- Sr2CdPuO6 (P2_1/c, No. 14): r²SCAN+U magnetic moment per atom 0.0 Bohr magnetons per atom
- Mg3MnSe4 (Pmn2_1, No. 31): r²SCAN+rVV10 ratio of bulk to shear moduli (K/G) 3.28, longitudinal wave speed c_L 4.52 km s⁻¹, transverse speed of sound 2.11 km s⁻¹, v_m 2.37 km s⁻¹, Debye temperature (Θ_D) 239 K, κ_min 0.56 W/m·K